First-principles data

| Compound | Symmetry | Case | Theory | Remark | Result |
|---|---|---|---|---|---|
| an isolated pair of neutral B and Na atoms | - | lowest electronic state found | scalar-relativistic r²SCAN | - | E(HOMO) at a distance of 0.05 Å -8.29 eV; E(HOMO) at a distance of 0.07 Å -7.92 eV; E(HOMO) at a distance of 0.1 Å -7.50 eV; E(HOMO) at a distance of 0.125 Å -7.33 eV; E(HOMO) at a distance of 0.15 Å -6.82 eV; E(HOMO) at a distance of 0.2 Å -6.21 eV |
| amorphous InGaZnO4 of low density (5.24 g/cm³) | - | O atom (bonded to 1 In, 1 Ga and 2 Zn; to 2 In and 2 Zn without the defect; 2.28 Å from the defect) at an O vacancy holding one H (charge -1; as H on metal; the missing O was bonded to 2 Ga and 1 Zn; nearest metals Zn at 1.5 Å, Ga at 1.7 Å, Ga at 2.1 Å, In at 3.3 Å and In at 3.8 Å) | DFT-r2SCAN | such values missed their lab check; a learned potential made the glass; metals trap two of the electrons, and in HSE06 such forms are almost never as stable as charge +1; the sign means little, as η is near 1 | C_Q(¹⁷O) -2.60 MHz; EFG tensor asymmetry 1 |
| gaseous S(OH)2 | - | - | PBE0-D3(BJ) | - | molecular dipole moment 0.67 D; energy of the highest occupied molecular orbital -6.61 eV; theoretical frontier orbital energy gap 6.09 eV; ZPE 78.0 kJ/mol; standard molar entropy at 298 K 269 J/(mol K); wavenumber of the strongest IR-active mode in the harmonic approximation 813 cm⁻¹ |
| (013) twin interface in MnP-type NiSi | - | - | LAK + Landauer transport | the same calculation in r2SCAN missed its lab check on pure metals' clean boundaries | area-specific resistance 1.27 fΩ m²; average probability of electron reflection 40.0 %; Landauer G/A 0.3148 ×10¹⁵ S/m² |
| dissociation of adsorbed AlCl₃I into AlCl₂I* and Cl* on Al-terminated Al₃Ta(110) | - | - | rev-vdW-DF2 | - | stretched Al-Cl bond length in the TS geometry (bond breaking) 2.35 angstrom; rigid-slab imaginary frequency at the first-order saddle point, given as a positive number 104 cm⁻¹; Bader charge on the adsorbate in the transition state (net) -1.09 e; zero-point energy correction to the forward activation energy -0.02 eV |
| hydroxylated α-cristobalite SiO₂(101) with 4.9 single silanols per nm² | - | reaction O-Hf(NEt2)3* + H2O + H2O → O-Hf(NEt2)2(OH)* + HNEt2 + H2O (co-reactant's ligand exchange; following O-H* + Hf(NEt2)4 → O-Hf(NEt2)3* + HNEt2; the grafted Hf is bonded to one O and one OH of the surface), 1.63 nm² slab cell | ωB97M-V//r²SCAN+rVV10 | r2SCAN+rVV10 missed its lab check on barriers; a barrierless path may exist; a higher saddle may lie on the way; a lower path may exist; other bonds change too | reverse barrier height with respect to the products in their adsorbed state 1.56 eV; ΔE‡_overall, largest rise from any state to a subsequent one, desorption step included 0.61 eV |
| amorphous Al₂O₃ with 7.2 OH/nm² | - | reaction O-H* + RuO4 → O-RuO3(OH)*, lateral cell area: 1.11 nm² | optB88-vdW//r²SCAN+rVV10 | r2SCAN+rVV10 missed its lab check on barriers; one patch of a glass that a learned potential made; other bonds change too; the slab has a lower form | E_TS − E(separated reactants) 0.40 eV |
| clean (110) surface of tungsten | - | HfCl4 adsorbed on a full inhibitor layer of butanethiol (bound by BuSH → C4H9* + S* + ½ H2; 2.7 per nm²), lateral cell area: 1.48 nm² | transition-state theory on rev-vdW-DF2//r²SCAN+rVV10 | not checked against measurements; with estimated vibrations | Arrhenius E_a for molecular desorption at 250 °C 0.41 eV; decadic logarithm of the molecular desorption rate constant in s⁻¹ at 150 °C 11.6; decadic logarithm of the molecular desorption rate constant in s⁻¹ at 250 °C 12.6 |
| Si2N2O | Cmc21 | Al on Si's site next to interstitial H, charge 0, C1 symmetry | RPBE at r²SCAN's lattice | - | H–N bond length at the defect 1.036 angstrom; H···O distance from the defect H atom to the nearest acceptor it points toward 2.479 angstrom |
| indium gallium oxide (amorphous, 1 In per 1 Ga) | - | O atom (bonded to 2 Ga at 1.80 to 1.83 Å), no defects, quench #4 | HSE06 on r²SCAN geometries | such values missed their lab check; a learned potential made the glass | C_Q(¹⁷O) -5.84 MHz |
| Ir | Fm-3m | free-standing 3.11 nm thick (111) film, 14 atomic layers, 300 K, current along [1-21] | PBEsol + non-self-consistent spin-orbit coupling on rescaled r²SCAN geometries | not checked against measurements | width-normalized ballistic conductance 65.4 G₀/nm; Sharvin conductance per unit area 1.64 ×10¹⁵ S/m²; ballistic conductance per unit area relative to bulk 0.852; σ/σ_bulk in the constant relaxation time approximation with τ = τ_bulk 0.711 |
| dissociation of adsorbed C₂H₂ into CHC* and H* on Si-terminated CoSi₂(111) | - | - | rev-vdW-DF2 | - | stretched C-H bond length in the TS geometry (bond breaking) 1.81 angstrom; rigid-slab imaginary frequency at the first-order saddle point, given as a positive number 918 cm⁻¹; Bader charge on the adsorbate in the transition state (net) -1.88 e; zero-point energy correction to the forward activation energy -0.17 eV |
| Si3N4 | - | recoiling N atom, β-Si3N4 structure, off the threefold axes, bonded to 3 Si, 182-atom cell at 0 K, kicked about 3° off [0001], 34° from pointing at a bonded neighbour, on a line that passes 0.1 Å from the N atom 2.9 Å ahead, one trajectory after a recoil of 20.6 eV | RPBE on r²SCAN geometries | not checked against measurements | trajectory's peak potential energy above that of the defect-free crystal 15.88 eV |
| Ru(0001), with a quarter layer of O in hcp hollows (2×2) | - | C atom (bonded to 2 H, C and Ru) of intact adsorbed (2,4-dimethylpentadienyl)(ethylcyclopentadienyl)ruthenium, coverage 0.99 per nm² | r²SCAN on r²SCAN+rVV10 geometries | - | Bader charge on C in the ground state -0.18 e; Bader charge on C in the core-hole state, including the charge of the hole -1.21 e; Bader electron gain ΔN of the adsorbate in response to core ionization (overestimates the transferred charge) 0.54 |
| clean (111) surface of platinum | - | reaction [C2H4O]H* + HfCl4 → [C2H4O]HfCl3* + HCl at a full inhibitor layer of ethanol (bound by EtOH → C2H5O* + ½ H2; 4.2 per nm²), cell footprint 1.67 nm², gas pressure set to 10 Pa | transition-state theory on rev-vdW-DF2//r²SCAN+rVV10 | not checked against measurements; from a constrained structure, not a true saddle; the reference layer relaxed to a lower form; with estimated vibrations | Arrhenius activation energy E_a with the adsorbed state as initial state, T = 250 °C 1.11 eV; log10 of the first-order rate constant for reaction of the adsorbed species, in s⁻¹, at 250 °C 2.4; log10 of the probability of reaction per gas-surface collision at 250 °C -3.5 |
| gaseous GaH(OH)2 | - | name: hydridodihydroxogallium | binary-encounter-Bethe (BEB) theory on Hartree-Fock orbitals with an ωB97M-V threshold | not checked against measurements | electron-impact ionisation rate coefficient for Maxwellian electrons at kT = 2 eV 7e-17 m³/s; electron-impact ionisation rate coefficient for Maxwellian electrons at kT = 3 eV 7.6e-16 m³/s; electron-impact ionisation rate coefficient for Maxwellian electrons at kT = 5 eV 6.1e-15 m³/s; electron-impact ionisation rate coefficient for Maxwellian electrons at kT = 10 eV 3.7e-14 m³/s |